Relaxed structures from a DFT study of these cases:
- N on O's site with added H near the interface of amorphous Al2O3 on amorphous InGaZnO4
- N on O's site near the interface of amorphous Al2O3 on amorphous InGaZnO4

They can include metastable forms and reference structures, such as a clean host or a free molecule. Learned potentials proposed many of the starting structures, and made any amorphous part.

A periodic cell (Al52Ga20HIn20NO157Zn20, charge +2), relaxed in r2SCAN:
271
Lattice="11 0 0 0 11 0 0 0 25.6374" pbc="T T T"
N 5.368 6.994 0.116
Ga 8.338 3.651 0.272
O 0.251 9.906 0.275
O 7.543 9.431 0.392
In 2.519 3.877 0.474
Zn 6.869 0.237 0.641
Zn 3.66 0.56 0.7
O 1.414 7.553 0.887
O 8.931 5.276 0.994
Ga 5.623 5.161 1.078
In 10.912 6.061 1.068
O 5.871 3.196 1.189
In 9.416 9.056 1.19
In 3.439 7.311 1.255
O 3.34 9.679 1.431
O 3.781 5.22 1.477
O 3.062 2.185 1.603
O 9.089 2.594 1.597
Zn 10.984 2.824 1.683
O 0.434 0.894 1.76
Zn 1.533 10.019 1.867
O 5.529 0.301 2.098
O 0.886 4.439 2.156
O 9.741 7.415 2.525
Ga 5.791 2.042 2.575
O 8.844 10.502 2.633
O 6.402 5.617 2.775
Zn 8.453 5.722 2.875
O 4.434 7.692 3.062
Ga 10.412 0.271 3.187
Ga 2.874 1.992 3.406
In 4.382 9.862 3.369
Zn 8.824 2.796 3.514
O 0.458 9.67 3.473
O 1.295 6.728 3.593
O 7.161 1.895 3.776
O 2.848 0.233 3.87
O 4.615 2.626 3.89
Ga 1.412 4.858 3.916
Ga 10.893 7.878 3.923
Zn 5.054 4.673 3.971
O 9.27 4.511 4.196
O 1.673 2.966 4.327
In 6.149 7.372 4.336
O 6.179 9.447 4.321
Zn 3.059 7.078 4.415
In 7.628 10.912 4.441
O 10.08 1.488 4.484
O 3.265 5.138 4.557
Zn 1.692 10.098 5.008
O 7.994 6.924 5.072
O 3.143 8.844 5.128
Ga 5.713 2.362 5.533
O 6.224 4.156 5.476
Zn 0.093 2.834 5.614
O 10.765 8.027 5.71
O 0.824 4.847 5.785
O 8.973 10.135 5.817
In 8.308 4.984 5.953
O 6.673 0.919 6.082
O 5.081 6.788 6.078
In 2.764 3.961 6.316
O 4.106 2.242 6.543
Zn 0.355 6.454 6.716
In 8.804 8.212 6.698
O 1.017 10.666 6.736
In 4.009 8.29 6.987
In 9.965 0.449 7.077
Zn 2.736 0.854 7.136
O 1.456 2.484 7.146
O 9.708 2.574 7.094
Zn 5.643 5.357 7.368
O 9.483 6.223 7.381
O 4.222 10.366 7.396
O 1.875 7.566 7.568
O 7.427 4.45 7.774
O 7.021 8.771 7.787
Ga 0.932 9.156 7.841
In 6.393 10.817 7.813
O 3.974 4.466 7.948
O 10.2 8.898 8.435
O 8.381 0.381 8.491
In 8.028 2.574 8.536
Ga 4.348 2.697 8.516
O 6.018 1.902 8.641
In 0.226 3.08 8.762
Zn 8.541 5.538 9.01
O 3.288 1.159 9.102
O 4.234 8.279 9.106
O 10.877 1.004 9.245
O 5.924 6.066 9.266
O 1.965 9.7 9.34
Ga 3.873 10.168 9.307
O 9.445 3.853 9.64
Zn 2.271 7.514 9.564
In 6.341 8.111 9.661
O 5.657 10.419 9.943
Zn 1.575 0.501 9.972
O 1.647 3.914 9.995
Ga 10.004 7.953 10.061
O 8.33 7.097 10.198
O 4.497 3.398 10.361
Ga 4.705 5.26 10.357
O 0.482 6.934 10.366
In 9.323 0.235 10.469
Zn 5.969 1.43 10.571
O 7.899 1.787 10.674
O 3.191 6.352 10.779
Ga 2.832 3 11.16
O 9.752 9.373 11.264
O 2.074 1.391 11.57
In 1.194 5.34 11.61
In 9.139 3.085 11.698
O 3.425 9.346 11.762
O 5.418 5.901 12.026
Zn 7.506 6.385 11.971
Ga 4.23 7.49 11.957
O 5.933 8.429 11.969
O 5.149 1.235 12.271
O 10.971 3.657 12.292
Zn 5.083 10.315 12.262
O 10.057 1.019 12.417
O 8.11 4.677 12.469
O 2.792 4.172 12.556
Ga 0.853 1.263 12.904
Ga 9.808 8.946 13.075
O 8.315 7.785 13.245
Ga 2.298 9.129 13.242
Zn 4.33 4.852 13.414
O 0.547 8.289 13.385
O 3.237 7.375 13.478
O 0.558 5.622 13.638
Ga 5.941 2.024 13.682
O 7.808 2.209 13.749
Ga 6.693 8.459 13.789
O 1.494 10.763 13.786
O 5.865 3.829 14.024
O 6.271 10.216 14.045
Al 0.033 4.004 14.091
Al 7.717 4.099 14.086
O 0.718 2.35 14.348
O 9.511 10.011 14.547
Al 0.637 7.01 14.626
In 9.317 1.124 14.773
O 9.395 3.832 14.868
O 7.435 5.609 15.067
O 3.076 9.265 15.066
O 5.707 7.631 15.223
O 4.098 5.709 15.31
Al 3.615 7.535 15.291
O 5.327 1.465 15.375
Al 1.885 10.475 15.522
O 10.197 7.286 15.594
O 1.956 6.793 15.733
Al 6.189 10.946 15.653
O 3.03 3.386 15.757
Al 5.788 5.727 15.825
O 0.658 4.254 15.993
Al 2.434 5.051 16.036
Al 8.644 6.524 16.029
Al 9.805 9.028 16.035
Al 1.358 2.506 16.056
O 7.832 0.337 16.216
O 2.202 0.987 16.275
O 8.16 8.281 16.324
O 0.456 9.706 16.324
Al 4.574 2.785 16.366
O 10.484 1.888 16.536
Al 9.773 3.595 16.682
O 5.7 4.136 16.775
O 5.523 9.781 16.79
Al 6.491 8.239 16.916
O 8.922 5.19 17.205
O 8.04 2.861 17.251
O 3.939 7.688 17.273
O 6.62 6.414 17.379
Al 7.241 4.384 17.613
O 2.726 10.2 17.744
Al 7.886 1.194 17.758
O 2.496 5.212 17.815
Al 4.171 9.333 17.822
O 4.256 1.962 17.887
O 1.522 2.59 18.038
Al 0.98 9.61 18.028
Al 2.612 1.065 18.106
Al 2.7 6.884 18.29
O 10.317 3.547 18.501
O 1.352 7.974 18.535
O 10.164 9.117 18.499
O 6.46 0.594 18.637
Al 10.861 1.804 18.619
Al 1.167 4.309 18.654
O 6.715 8.53 18.705
O 0.835 0.206 18.831
O 9.287 0.852 18.773
O 0.139 5.761 18.941
Al 7.198 6.824 19.133
Al 9.452 5.078 19.197
Al 10.684 7.469 19.245
O 7.439 4.787 19.335
O 8.937 6.867 19.307
Al 5.077 1.577 19.425
O 4.544 9.389 19.634
Al 9.476 10.316 19.616
Al 6.371 10.025 19.737
O 3.316 0.946 19.876
O 3.433 6.762 19.914
O 1.947 4.229 20.341
O 0.45 1.918 20.444
O 5.901 2.894 20.427
O 5.941 6.446 20.358
O 7.979 10.164 20.464
Al 0.966 0.194 20.706
Al 4.82 7.807 20.689
Al 6.153 4.695 20.771
O 5.571 0.416 20.871
O 9.716 4.745 20.935
O 2.102 9.744 20.89
Al 3.753 10.549 20.9
O 0.062 7.512 20.987
Al 2.936 5.522 21.071
O 10.433 10.362 21.061
Al 1.311 3.001 21.459
O 6.149 8.825 21.501
Al 6.601 1.748 21.713
O 4.384 4.717 21.791
Al 0.004 5.8 21.782
Al 1.615 8.154 21.755
O 1.761 6.287 22.143
O 3.64 8.055 22.064
Al 7.588 9.642 22.093
O 8.229 2.413 22.18
O 7.135 4.914 22.325
Al 8.85 4.216 22.391
O 0.996 0.432 22.536
O 2.684 2.437 22.517
O 0.412 3.967 22.595
O 3.862 10.895 22.732
Al 10.579 10.233 22.843
Al 4.125 3.361 22.915
O 7.122 0.203 22.962
O 9.024 9.084 22.97
O 5.563 2.314 23.077
O 9.756 5.947 23.089
Al 2.46 0.82 23.316
O 0.701 8.809 23.273
Al 5.417 0.045 23.608
Al 9.267 7.481 23.736
Al 4.215 8.21 23.658
Al 8.609 1.619 23.765
Al 6.606 5.741 23.791
O 9.969 0.501 24.143
O 9.294 3.502 24.159
O 5.018 6.639 24.246
O 7.555 7.189 24.157
O 5.499 9.309 24.181
Al 0.079 3.86 24.285
O 4.094 3.543 24.673
O 2.866 8.577 24.743
O 2.157 0.503 24.989
Al 5.734 2.681 25.011
O 6.67 4.498 25.038
Al 0.901 8.442 25.024
O 5.189 0.878 25.148
O 0.997 5.074 25.147
O 7.499 1.919 25.151
O 10.171 7.696 25.245
Al 6.591 8.303 25.153
O 0.552 2.529 25.343
H 3.122 9.246 25.432
Al 0.416 0.722 25.474

A periodic cell (Al52Ga20HIn20NO157Zn20, charge +1, net moment 1 μB), relaxed in r2SCAN:
271
Lattice="11 0 0 0 11 0 0 0 25.6374" pbc="T T T"
O 0.29 9.921 0.245
Ga 8.299 3.734 0.31
O 7.622 9.528 0.276
In 2.542 3.907 0.521
N 5.642 7.104 0.547
Zn 6.913 0.294 0.651
Zn 3.626 0.507 0.7
O 8.956 5.33 1.044
In 10.948 6.126 1.144
In 3.538 7.483 1.106
O 1.387 7.707 1.1
In 9.454 9.099 1.135
O 5.893 3.26 1.188
Ga 5.639 5.241 1.174
O 3.774 5.332 1.403
O 3.11 2.18 1.628
O 9.053 2.649 1.609
O 3.362 9.746 1.566
Zn 10.954 2.866 1.669
O 0.417 0.958 1.75
Zn 1.498 9.65 1.84
O 5.635 0.33 2.15
O 0.891 4.452 2.181
O 9.703 7.491 2.548
Ga 5.797 2.094 2.572
O 8.869 10.526 2.617
O 6.416 5.575 2.911
Zn 8.465 5.765 2.922
O 4.424 7.707 3.087
Ga 10.448 0.293 3.161
Ga 2.893 1.999 3.428
In 4.396 9.895 3.424
Zn 8.838 2.82 3.533
O 0.47 9.694 3.508
O 1.171 6.706 3.68
O 7.154 1.96 3.816
O 4.63 2.681 3.899
Ga 1.372 4.849 3.959
Ga 10.825 7.926 3.974
O 2.975 0.318 4.105
Zn 5.035 4.702 4.063
O 9.299 4.529 4.23
O 1.675 2.97 4.345
Zn 2.99 7.103 4.294
In 6.137 7.378 4.342
O 6.188 9.457 4.372
In 7.63 10.936 4.398
O 10.082 1.48 4.489
O 3.232 5.168 4.585
Zn 1.709 10.131 5.012
O 8.004 6.938 5.079
O 3.099 8.815 5.143
Ga 5.741 2.365 5.521
Zn 0.106 2.812 5.624
O 6.222 4.168 5.553
O 0.814 4.821 5.845
O 10.757 8.065 5.77
O 8.943 10.132 5.806
In 8.303 4.998 5.97
O 6.696 0.924 6.084
O 5.127 6.786 6.117
In 2.769 3.971 6.339
O 4.133 2.261 6.554
Zn 0.346 6.452 6.72
In 8.786 8.219 6.71
O 1.003 10.671 6.745
In 9.954 0.439 7.046
In 3.981 8.256 6.971
Zn 2.77 0.847 7.085
O 9.723 2.561 7.104
O 1.48 2.464 7.153
Zn 5.658 5.339 7.38
O 9.477 6.234 7.4
O 4.234 10.348 7.374
O 1.862 7.551 7.585
O 7.451 4.443 7.808
O 7.035 8.778 7.815
Ga 0.914 9.145 7.819
In 6.401 10.811 7.796
O 3.976 4.468 7.985
O 8.391 0.376 8.491
In 8.041 2.563 8.537
Ga 4.358 2.686 8.512
O 10.192 8.91 8.454
O 6.029 1.89 8.648
In 0.239 3.064 8.756
Zn 8.561 5.531 9.028
O 3.3 1.143 9.089
O 4.232 8.273 9.097
O 10.883 1.006 9.271
O 5.928 6.059 9.28
O 1.967 9.689 9.323
Ga 3.876 10.165 9.273
O 9.463 3.841 9.647
Zn 2.264 7.538 9.575
In 6.331 8.103 9.659
Zn 1.588 0.491 9.956
O 1.658 3.902 9.994
O 5.649 10.411 9.95
Ga 10 7.952 10.063
O 8.329 7.092 10.21
Ga 4.688 5.248 10.341
O 4.504 3.382 10.369
O 0.477 6.937 10.378
In 9.332 0.227 10.467
Zn 5.973 1.426 10.57
O 7.907 1.773 10.685
O 3.183 6.349 10.776
Ga 2.837 2.986 11.16
O 9.749 9.37 11.274
O 2.081 1.375 11.567
In 1.205 5.337 11.597
In 9.148 3.081 11.693
O 3.423 9.332 11.767
O 5.408 5.892 12.021
Zn 7.491 6.376 11.962
Ga 4.225 7.48 11.958
O 5.932 8.419 11.972
Zn 5.088 10.308 12.228
O 5.152 1.228 12.272
O 10.974 3.669 12.282
O 10.066 1.02 12.445
O 8.104 4.669 12.458
O 2.798 4.164 12.552
Ga 0.869 1.252 12.911
Ga 9.811 8.932 13.076
O 8.317 7.773 13.249
Ga 2.306 9.132 13.251
Zn 4.333 4.844 13.41
O 0.556 8.29 13.383
O 3.239 7.369 13.484
O 0.585 5.623 13.632
Ga 5.943 2.019 13.681
O 7.808 2.208 13.752
Ga 6.697 8.46 13.783
O 1.505 10.761 13.806
O 5.868 3.825 14.021
O 6.283 10.218 14.039
Al 0.053 4.007 14.076
Al 7.723 4.094 14.077
O 0.769 2.374 14.33
O 9.517 10.002 14.543
Al 0.655 7.011 14.62
In 9.321 1.115 14.758
O 9.411 3.839 14.846
O 7.441 5.603 15.062
O 3.091 9.263 15.066
O 5.72 7.629 15.221
O 4.107 5.71 15.309
Al 3.626 7.535 15.293
O 5.336 1.464 15.378
Al 1.906 10.471 15.546
O 10.21 7.288 15.579
Al 6.2 10.944 15.648
O 1.966 6.796 15.737
O 3.048 3.393 15.755
Al 5.796 5.729 15.823
Al 1.376 2.511 16.045
O 0.669 4.26 15.988
Al 2.445 5.053 16.033
Al 8.658 6.526 16.008
Al 9.818 9.028 16.028
O 7.844 0.333 16.207
O 2.224 0.997 16.27
O 8.175 8.277 16.322
O 0.461 9.709 16.331
Al 4.586 2.786 16.371
O 10.498 1.891 16.504
Al 9.789 3.598 16.658
O 5.715 4.138 16.771
O 5.532 9.778 16.779
Al 6.504 8.242 16.913
O 8.056 2.86 17.22
O 8.939 5.195 17.182
O 3.95 7.691 17.262
O 6.632 6.413 17.378
Al 7.267 4.386 17.588
Al 7.893 1.196 17.748
O 2.728 10.201 17.717
O 2.504 5.214 17.81
Al 4.179 9.339 17.814
O 4.268 1.974 17.895
O 1.528 2.598 18.022
Al 0.984 9.62 18.039
Al 2.622 1.074 18.109
Al 2.707 6.89 18.275
O 10.325 3.555 18.477
O 1.363 7.981 18.528
O 10.175 9.131 18.518
O 6.47 0.597 18.623
Al 10.868 1.813 18.608
Al 1.163 4.312 18.636
O 6.732 8.536 18.697
O 0.847 0.228 18.815
O 9.298 0.859 18.756
O 0.147 5.776 18.917
Al 7.209 6.838 19.128
Al 9.47 5.083 19.186
Al 10.694 7.481 19.247
O 7.487 4.765 19.313
O 8.946 6.867 19.307
Al 5.092 1.576 19.436
O 4.545 9.387 19.611
Al 9.478 10.335 19.628
Al 6.373 10.025 19.751
O 3.317 0.945 19.868
O 3.454 6.747 19.89
O 1.922 4.221 20.324
O 5.951 6.413 20.34
O 0.435 1.942 20.426
O 5.919 2.889 20.452
O 7.983 10.196 20.473
Al 0.964 0.223 20.698
Al 6.253 4.668 20.737
Al 4.831 7.804 20.678
O 5.559 0.416 20.848
O 9.765 4.74 20.921
O 2.079 9.781 20.851
Al 3.751 10.536 20.901
Al 2.901 5.517 21.02
O 0.073 7.538 20.984
O 10.434 10.395 21.068
O 6.177 8.813 21.442
Al 1.292 3.005 21.469
Al 6.592 1.703 21.79
O 4.314 4.738 21.826
Al 0.015 5.835 21.782
Al 1.634 8.202 21.759
O 3.615 8.168 21.994
O 1.775 6.306 22.115
Al 7.587 9.64 22.098
O 8.261 2.369 22.223
O 7.22 4.892 22.278
Al 8.912 4.188 22.379
O 0.999 0.485 22.518
O 2.686 2.442 22.494
O 0.413 3.981 22.619
O 3.866 10.907 22.731
Al 4.111 3.352 22.934
H 4.606 5.828 22.927
Al 10.598 10.274 22.861
O 7.001 0.14 22.962
O 9.045 9.111 22.972
O 5.601 2.425 23.094
O 9.766 5.976 23.075
Al 2.468 0.833 23.31
O 0.745 8.874 23.267
O 5.069 6.456 23.564
Al 4.145 8.047 23.635
Al 6.719 5.745 23.744
Al 5.369 10.885 23.692
Al 8.708 1.726 23.849
Al 9.305 7.512 23.752
O 10.006 0.544 24.173
O 9.326 3.539 24.185
O 7.586 7.216 24.17
O 5.424 9.159 24.212
Al 0.113 3.921 24.326
O 4.07 3.536 24.687
O 2.826 8.06 24.733
O 2.175 0.526 24.975
Al 5.737 2.7 24.999
O 6.709 4.534 25.022
Al 1.038 8.411 25.009
O 5.189 0.863 25.152
O 7.507 1.949 25.158
O 1.003 5.145 25.197
O 10.256 7.691 25.234
Al 6.632 8.307 25.208
O 0.599 2.574 25.355
Al 0.469 0.744 25.521

A periodic cell (Al52Ga20HIn20NO157Zn20, charge +1, net moment 1 μB), relaxed in r2SCAN:
271
Lattice="11 0 0 0 11 0 0 0 25.6374" pbc="T T T"
O 0.279 9.93 0.233
Ga 8.321 3.733 0.279
O 7.562 9.463 0.27
In 2.462 3.79 0.408
N 5.592 7.056 0.538
Zn 6.87 0.241 0.61
Zn 3.623 0.518 0.685
In 3.567 7.621 1.047
Ga 5.739 5.225 1.127
O 8.978 5.319 1.054
In 10.963 6.139 1.135
O 1.407 7.716 1.101
In 9.415 9.085 1.095
O 5.841 3.257 1.19
O 3.719 5.272 1.443
O 3.093 2.187 1.63
O 9.026 2.654 1.614
O 3.343 9.781 1.578
O 0.399 0.973 1.727
Zn 10.917 2.876 1.669
Zn 1.469 9.664 1.824
O 5.62 0.32 2.141
O 0.894 4.444 2.168
H 3.51 5.178 2.391
O 9.696 7.496 2.538
Ga 5.809 2.079 2.564
O 8.867 10.508 2.599
O 6.425 5.549 2.903
Zn 8.495 5.763 2.932
Ga 10.441 0.29 3.135
O 4.403 7.694 3.061
Ga 2.897 1.996 3.43
In 4.391 9.897 3.434
Zn 8.83 2.817 3.54
O 0.469 9.701 3.505
O 1.152 6.699 3.671
O 7.157 1.936 3.815
O 4.641 2.666 3.898
Ga 1.302 4.842 3.958
Ga 10.813 7.936 3.961
O 2.971 0.318 4.113
Zn 5.131 4.671 4.146
O 9.337 4.519 4.238
Zn 2.971 7.103 4.281
In 6.132 7.365 4.318
O 1.675 2.966 4.352
O 3.254 5.142 4.409
O 6.191 9.435 4.351
In 7.645 10.907 4.385
O 10.08 1.473 4.468
Zn 1.704 10.119 5.012
O 7.992 6.908 5.078
O 3.104 8.805 5.136
Ga 5.749 2.309 5.519
Zn 0.109 2.769 5.627
O 6.279 4.101 5.586
O 0.856 4.835 5.843
O 10.755 8.054 5.756
O 8.953 10.119 5.806
In 8.339 4.979 5.989
O 6.693 0.864 6.068
O 5.099 6.737 6.079
In 2.785 3.936 6.267
O 4.133 2.226 6.528
Zn 0.371 6.462 6.723
In 8.792 8.204 6.708
O 1.007 10.663 6.745
In 3.994 8.238 6.965
In 9.953 0.424 7.063
Zn 2.769 0.829 7.082
O 1.481 2.458 7.139
O 9.716 2.556 7.094
Zn 5.669 5.336 7.403
O 9.506 6.224 7.399
O 4.231 10.33 7.366
O 1.873 7.558 7.583
O 7.468 4.463 7.83
O 7.03 8.75 7.805
Ga 0.926 9.149 7.835
In 6.404 10.791 7.801
O 3.971 4.45 7.91
O 8.388 0.37 8.494
In 8.043 2.567 8.546
Ga 4.355 2.688 8.492
O 10.198 8.906 8.45
O 6.029 1.893 8.627
In 0.254 3.06 8.752
Zn 8.601 5.529 9.043
O 3.303 1.141 9.077
O 4.236 8.267 9.09
O 10.89 0.996 9.249
O 5.91 6.057 9.288
O 1.973 9.689 9.335
Ga 3.88 10.158 9.267
O 9.482 3.83 9.649
Zn 2.277 7.526 9.575
In 6.335 8.098 9.669
O 5.657 10.409 9.927
Zn 1.595 0.495 9.959
O 1.663 3.906 9.992
Ga 10.009 7.955 10.068
O 8.338 7.091 10.209
O 4.502 3.392 10.343
Ga 4.706 5.252 10.389
O 0.484 6.933 10.369
In 9.34 0.232 10.467
Zn 5.975 1.415 10.555
O 7.907 1.779 10.676
O 3.193 6.355 10.79
Ga 2.844 2.99 11.156
O 9.758 9.374 11.271
O 2.087 1.382 11.566
In 1.207 5.337 11.604
In 9.154 3.071 11.706
O 3.426 9.344 11.774
O 5.421 5.904 12.046
Zn 7.512 6.386 11.981
Ga 4.231 7.493 11.971
O 5.935 8.432 11.969
O 5.161 1.236 12.261
O 10.98 3.67 12.289
Zn 5.079 10.318 12.261
O 10.077 1.023 12.417
O 2.814 4.17 12.545
O 8.115 4.671 12.455
Ga 0.873 1.257 12.914
Ga 9.816 8.948 13.079
O 8.319 7.793 13.242
Ga 2.305 9.137 13.259
Zn 4.333 4.85 13.437
O 0.555 8.296 13.386
O 3.24 7.375 13.488
O 0.576 5.631 13.629
Ga 5.954 2.021 13.677
O 7.822 2.209 13.74
Ga 6.699 8.469 13.792
O 1.507 10.769 13.812
O 5.878 3.825 14.011
O 6.278 10.229 14.041
Al 0.05 4.013 14.088
Al 7.726 4.105 14.078
O 0.758 2.373 14.335
O 9.521 10.018 14.544
Al 0.648 7.014 14.625
In 9.322 1.128 14.782
O 9.406 3.839 14.854
O 7.441 5.622 15.048
O 3.095 9.272 15.065
O 5.719 7.642 15.22
O 4.114 5.719 15.314
Al 3.628 7.544 15.301
O 5.337 1.474 15.372
O 10.202 7.291 15.584
Al 1.912 10.478 15.558
O 1.967 6.801 15.73
Al 6.197 10.953 15.655
O 3.05 3.403 15.754
Al 5.804 5.745 15.831
O 0.671 4.269 15.98
Al 2.446 5.063 16.039
Al 8.645 6.535 16.026
Al 9.819 9.035 16.03
Al 1.375 2.521 16.051
O 7.841 0.341 16.212
O 2.225 1.01 16.272
O 8.172 8.296 16.316
O 0.462 9.715 16.333
Al 4.587 2.792 16.374
O 10.496 1.901 16.511
Al 9.777 3.602 16.672
O 5.718 4.148 16.767
O 5.528 9.784 16.78
Al 6.509 8.257 16.926
O 8.049 2.858 17.234
O 8.924 5.193 17.186
O 3.948 7.698 17.263
O 6.638 6.432 17.369
Al 7.256 4.38 17.614
O 2.729 10.206 17.708
Al 7.889 1.194 17.763
O 2.504 5.225 17.813
Al 4.18 9.344 17.825
O 4.273 1.975 17.894
O 1.528 2.612 18.023
Al 0.985 9.625 18.045
Al 2.623 1.081 18.114
Al 2.712 6.899 18.289
O 10.318 3.559 18.484
O 1.362 7.985 18.526
O 10.179 9.137 18.525
O 6.468 0.582 18.626
Al 10.871 1.822 18.618
Al 1.162 4.327 18.645
O 6.744 8.545 18.702
O 0.853 0.238 18.813
O 9.302 0.862 18.761
O 0.133 5.78 18.901
Al 7.207 6.833 19.141
Al 9.458 5.091 19.197
O 7.461 4.792 19.325
O 8.946 6.878 19.31
Al 10.697 7.482 19.253
Al 5.099 1.571 19.439
O 4.548 9.391 19.615
Al 9.478 10.339 19.634
Al 6.376 10.021 19.768
O 3.32 0.946 19.869
O 3.452 6.77 19.899
O 1.912 4.255 20.329
O 5.949 6.443 20.345
O 0.452 1.952 20.428
O 5.957 2.867 20.427
O 7.988 10.206 20.487
Al 0.973 0.232 20.699
Al 4.832 7.812 20.701
Al 6.152 4.68 20.773
O 2.076 9.785 20.845
O 5.56 0.412 20.859
O 9.757 4.749 20.928
Al 3.75 10.534 20.909
Al 2.948 5.522 21.035
O 0.095 7.52 20.987
O 10.441 10.405 21.068
Al 1.316 3.018 21.465
O 6.181 8.833 21.453
O 4.383 4.667 21.67
Al 6.583 1.72 21.779
Al 0.047 5.814 21.786
Al 1.655 8.197 21.759
O 3.618 8.201 22
O 1.808 6.303 22.13
Al 7.593 9.649 22.11
O 8.254 2.373 22.213
O 7.188 4.897 22.287
Al 8.864 4.202 22.363
O 1.007 0.501 22.522
O 2.704 2.489 22.512
O 0.434 3.991 22.61
O 3.86 10.942 22.724
Al 4.139 3.429 22.916
Al 10.604 10.273 22.853
O 7.01 0.154 22.982
O 9.051 9.106 22.979
O 5.609 2.462 23.098
O 9.815 5.954 23.099
Al 2.477 0.873 23.303
O 0.742 8.88 23.257
Al 4.151 7.962 23.634
Al 6.612 5.756 23.732
Al 9.306 7.491 23.745
Al 5.356 10.87 23.68
Al 8.672 1.703 23.829
O 5.059 6.492 23.774
O 9.999 0.55 24.168
O 9.305 3.536 24.175
O 7.613 7.171 24.172
O 5.387 9.172 24.221
Al 0.071 3.969 24.294
O 4.072 3.564 24.691
O 2.81 8.12 24.724
O 2.166 0.583 24.976
Al 5.737 2.695 24.989
O 6.719 4.533 25.049
Al 1.032 8.425 24.993
O 5.176 0.869 25.138
O 7.498 1.94 25.164
O 1.006 5.153 25.187
O 10.266 7.688 25.233
Al 6.578 8.233 25.151
O 0.575 2.609 25.339
Al 0.446 0.757 25.495
